Q: What does DFT-r2SCAN give for MnCo2Te (Fm-3m)?
A: The mass density is 8.94 g/cm3, the E_hull (compound itself excluded from the hull) is 366 meV/atom, the cohesive energy is 3.67 eV atom⁻¹ and the electronic density of states at the Fermi level N(EF) is 0.20 per eV per atom.

Q: What does DFT-r2SCAN give for Zr2BeB3 (P6/mmm)?
A: The mass density is 5.65 g/cm3, the cohesive energy is 6.49 eV atom⁻¹ and the electronic density of states at the Fermi level N(EF) is 0.22 per eV per atom.

Task: estimate the r2SCAN+rVV10 result for KHgCl3 (P4/mmm).
Answer: mass density 4.37 g/cm3, E_hull (compound itself excluded from the hull) 9 meV/atom and cohesive energy 2.57 eV atom⁻¹

Task: estimate the DFT-r2SCAN result for cubic CoNiTi2 (No. 225).
Answer: mass density 6.61 g/cm3, E_hull (compound itself excluded from the hull) 49 meV/atom, cohesive energy 5.04 eV atom⁻¹ and electronic density of states at the Fermi level N(EF) 0.79 per eV per atom

Task: estimate the DFT-PBE result for tetragonal B2CLaNi2 (No. 139).
Answer: mass density 6.82 g/cm3, E_hull (compound itself excluded from the hull) -2 meV/atom, cohesive energy 6.12 eV atom⁻¹ and electronic density of states at the Fermi level N(EF) 0.39 per eV per atom

Task: estimate the r2SCAN+U result for monoclinic AgCrF6Li (No. 15).
Answer: mass density 4.37 g/cm3

Q: What does DFT-r2SCAN give for LaNi2Sn2 (I4/mmm)?
A: The mass density is 8.07 g/cm3, the E_hull (compound itself excluded from the hull) is 41 meV/atom, the cohesive energy is 4.49 eV atom⁻¹ and the electronic density of states at the Fermi level N(EF) is 0.59 per eV per atom.

Q: What does r2SCAN+rVV10 give for RbAuTe2 (P4/mbm)?
A: The mass density is 6.42 g/cm3, the E_hull (compound itself excluded from the hull) is -24 meV/atom and the cohesive energy is 3.01 eV atom⁻¹.

Task: estimate the r2SCAN+rVV10 result for hexagonal PRuTh (No. 187).
Answer: mass density 10.27 g/cm3, cohesive energy 6.62 eV atom⁻¹ and electronic density of states at the Fermi level N(EF) 0.765 per eV per atom

Task: estimate the r2SCAN+rVV10 result for orthorhombic AsPSSn (No. 31).
Answer: mass density 4.62 g/cm3

Task: estimate the DFT-r2SCAN result for orthorhombic AgAsNa (No. 63).
Answer: mass density 5.29 g/cm3, cohesive energy 2.48 eV atom⁻¹ and electronic density of states at the Fermi level N(EF) 0.495 per eV per atom

Q: What does r2SCAN+rVV10 give for monoclinic Cl5PbY (No. 14)?
A: The mass density is 4.22 g/cm3, the E_hull (compound itself excluded from the hull) is 11 meV/atom and the cohesive energy is 4.16 eV atom⁻¹.

Task: estimate the r2SCAN+rVV10 result for rhombohedral Br3Ti (No. 148).
Answer: mass density 4.26 g/cm3, E_hull (compound itself excluded from the hull) -77 meV/atom and cohesive energy 3.78 eV atom⁻¹
In the lab, Br3Ti (R-3) shows a density of 4.4 g/cm³. In the lab, Br3Ti (phase not stated) shows a cohesive energy of 3.41 eV per atom (heats of formation).

Q: What does DFT-r2SCAN give for orthorhombic CaFeOSe (No. 36)?
A: The mass density is 4.22 g/cm3, the E_hull (compound itself excluded from the hull) is 45 meV/atom and the cohesive energy is 4.86 eV atom⁻¹.

Task: estimate the DFT-r2SCAN result for hexagonal Ga2P2Sr (No. 194).
Answer: mass density 4.29 g/cm3, E_hull (compound itself excluded from the hull) 12 meV/atom and cohesive energy 3.64 eV atom⁻¹

Task: estimate the r2SCAN+rVV10 result for trigonal As3BaKMg3 (No. 156).
Answer: mass density 3.51 g/cm3, E_hull (compound itself excluded from the hull) 108 meV/atom and cohesive energy 3.16 eV atom⁻¹

Q: What does DFT-r2SCAN give for CaZnSi (P63/mmc)?
A: The mass density is 3.51 g/cm3, the cohesive energy is 3.27 eV atom⁻¹ and the electronic density of states at the Fermi level N(EF) is 0.14 per eV per atom.

Task: estimate the DFT-r2SCAN result for cubic CrMn3O6 (No. 206).
Answer: mass density 5.05 g/cm3, E_hull (compound itself excluded from the hull) -18 meV/atom and cohesive energy 5.21 eV atom⁻¹

Task: estimate the DFT-r2SCAN result for tetragonal F4HgRb2 (No. 123).
Answer: mass density 5.82 g/cm3 and cohesive energy 3.13 eV atom⁻¹

Q: What does DFT-r2SCAN give for hexagonal AuGaTi (No. 194)?
A: The mass density is 10.59 g/cm3, the E_hull (compound itself excluded from the hull) is 9 meV/atom, the cohesive energy is 4.12 eV atom⁻¹ and the electronic density of states at the Fermi level N(EF) is 0.53 per eV per atom.

Q: What does r2SCAN+rVV10 give for hexagonal AsMnPd (No. 189)?
A: The mass density is 8.21 g/cm3, the E_hull (compound itself excluded from the hull) is 31 meV/atom, the cohesive energy is 4.09 eV atom⁻¹ and the electronic density of states at the Fermi level N(EF) is 0.29 per eV per atom.

Task: estimate the DFT-r2SCAN result for tetragonal CdCs2Tl7 (No. 132).
Answer: mass density 8.30 g/cm3, E_hull (compound itself excluded from the hull) 27 meV/atom, cohesive energy 1.81 eV atom⁻¹ and electronic density of states at the Fermi level N(EF) 0.49 per eV per atom

Q: What does rev-vdW-DF2 give for Hg5Te2I2 (C2/m)?
A: The mass density is 7.34 g/cm3.

Task: estimate the DFT-r2SCAN result for monoclinic Ba2Cd3Zn (No. 11).
Answer: mass density 6.18 g/cm3, E_hull (compound itself excluded from the hull) 21 meV/atom, cohesive energy 1.79 eV atom⁻¹ and electronic density of states at the Fermi level N(EF) 0.50 per eV per atom